First-principles data

With r²SCAN, we obtain for Hf6BAs2 (P-62m) a reflectance at 450 nm of 52 %, a reflectance at 550 nm of 56 %, a reflectance at 633 nm of 58 % and a reflectance at 650 nm of 58 %.
With r²SCAN, we obtain for KCrP2S7 (C2, monoclinic) an elastic constant C46 of -0.2 GPa.
Calculations on Li3CuNb4O12 (P1, triclinic) with r²SCAN yield a NN Nb–O separation of 1.86 angstrom, a NN Cu–O separation of 1.97 angstrom and a NN Li–O separation of 2.02 angstrom.
With r²SCAN, we obtain for ScCuAl (P-62m, hexagonal) (remark: metallic, and in good metals electrons carry most of the heat) a bulk modulus divided by modulus of rigidity of 2.10, a longitudinal elastic wave velocity (vl) of 6.14 km/s, a transverse sound velocity of 3.31 km/s, an average acoustic velocity of 3.70 km/s, a Debye characteristic temperature of 433 K and an amorphous limit of the lattice thermal conductivity of 1.1 W/mK.
With r²SCAN, we obtain for Pd15InSn4 (P4/mmm, tetragonal) a CIE 1976 lightness of 85, a CIELAB a* of -1, a b* (CIELAB color) of 4 and a colour coordinate C* (CIELAB) of 4.
With r²SCAN, we obtain for K2Au(HF2)F4 (P-1, triclinic) a cell volume per atom of 17 Å³ per atom.
Calculations on Rb4InU3O12 (I4/mmm, tetragonal) with r2SCAN+U yield a cell volume per atom of 16 Å³ per atom.
With r2SCAN+rVV10, we obtain for La2PbSe (I41/amd, tetragonal) a principal EFG component Vzz at the La site of 7.68 ×10²¹ V/m², a (Vxx − Vyy)/Vzz at the La site of 0.62, a magnitude of e²qQ/h at the La site of 38.3 MHz, a frequency of the uppermost La NQR line of 7.87 MHz, a principal EFG component Vzz at the Pb site of -4.71 ×10²¹ V/m² and a (Vxx − Vyy)/Vzz at the Pb site of 0.00.
With r2SCAN+rVV10, we obtain for H2S (hydrogen sulfide) (Pbcm, orthorhombic) a bulk modulus divided by modulus of rigidity of 1.94, a longitudinal elastic wave velocity (vl) of 3.26 km/s, a transverse sound velocity of 1.80 km/s, an average acoustic velocity of 2.01 km/s, a Debye characteristic temperature of 248 K and an amorphous limit of the lattice thermal conductivity of 0.66 W/mK. Experimentally, H2S (phase not stated) has a Debye temperature of 130 K (calorimetric, from low-temperature heat capacity).
Calculations on CaMo2Si2C (P4/mmm, tetragonal) with r²SCAN yield a width of the hyperbolic frequency range of 0.00 eV and a mean interband ε″ (800–2500 nm) of 25.
With r2SCAN+rVV10, we obtain for Mg3CdSe4 (P-43m, cubic) a principal EFG component Vzz at the Mg site of -0.21 ×10²¹ V/m², a (Vxx − Vyy)/Vzz at the Mg site of 0.00, a magnitude of e²qQ/h at the Mg site of 1.00 MHz, a frequency of the uppermost Mg NQR line of 0.300 MHz, a principal EFG component Vzz at the Cd site of 0.00 ×10²¹ V/m² and a principal EFG component Vzz at the Se site of 6.76 ×10²¹ V/m².
With r²SCAN, we obtain for Zr8Mn (I4/mmm, tetragonal) a width of the hyperbolic frequency range of 0.00 eV and a mean interband ε″ (800–2500 nm) of 48.
Calculations on L12 LaTl3 (Pm-3m, cubic) with r²SCAN yield a 5d orbital population per La atom (occupied states) of 2.3, an occupied La 5d band center relative to the Fermi level of -1.95 eV, a 4f orbital population per La atom (occupied states) of 0.1, an occupied La 4f band center relative to the Fermi level of -1.30 eV, a 6s orbital population per Tl atom (occupied states) of 1.4 and an occupied Tl 6s band center relative to the Fermi level of -6.11 eV.
With r²SCAN, we obtain for Ca4MgGa3 (P4/mmm) an intraband plasma frequency of 4.88 eV, an rms Fermi velocity ⟨v_F²⟩^(1/2) of 6.85 ×10⁵ m/s, a product of resistivity and mean free path of 15.1 ×10⁻¹⁶ Ω m², a plasma frequency along the direction where it is lowest of 4.81 eV, a largest principal value of ωp of 5.02 eV and a ρλ along the most favorable axis of 14.8 ×10⁻¹⁶ Ω m².
Calculations on L12 YbPd3 with r²SCAN yield a wavelength of the reflectance dip of 620 nm and a R_min at the reflectivity dip of 37 %.
Calculations on MnGeTeO6 (P-31c, trigonal) with r2SCAN+U yield a mean Bader charge on manganese atoms of 1.63 e, a mean Bader charge on germanium atoms of 2.54 e, a mean Bader charge on tellurium atoms of 3.43 e and a mean Bader charge on oxygen atoms of -1.27 e.
With r²SCAN, we obtain for Sc4FePd3 (P4/mmm, tetragonal) an enthalpy of formation of -0.7 eV per atom.
Calculations on Bi4Sb3Te (Pm, monoclinic) with r2SCAN+rVV10 yield a density of electronic states at εF of 0.51 per eV per atom.
With r2SCAN+rVV10, we obtain for RhGeTe4 (Cmc21, orthorhombic) an occupied Te 5s band center relative to the Fermi level of -11.38 eV, a 5p orbital population per Te atom (occupied states) of 4.0 and an occupied Te 5p band center relative to the Fermi level of -3.08 eV.
With r²SCAN, we obtain for Ba2CuAu (Pmc21, orthorhombic) a principal EFG component Vzz at the Cu site of 4.02 ×10²¹ V/m², a (Vxx − Vyy)/Vzz at the Cu site of 0.84, a magnitude of e²qQ/h at the Cu site of 21.4 MHz and a frequency of the uppermost Cu NQR line of 11.9 MHz.
With r²SCAN, we obtain for B6P (boron subphosphide) (R-3m, rhombohedral) a B–B nearest-neighbor distance of 1.74 angstrom and a NN B–P separation of 1.91 angstrom.
With r²SCAN, we obtain for Zr4AuC2 (Cmcm, orthorhombic) a cell volume per atom of 17 Å³ per atom.
Calculations on Bi2MnIrO8 (Cmmm, orthorhombic) with r2SCAN+U yield a cell volume per atom of 13 Å³ per atom.
With r²SCAN, we obtain for Ni5SbAs (P4/mmm, tetragonal) a 4s orbital population per As atom (occupied states) of 1.6, an occupied As 4s band center relative to the Fermi level of -13.02 eV, a 4p orbital population per As atom (occupied states) of 3.9 and an occupied As 4p band center relative to the Fermi level of -5.43 eV.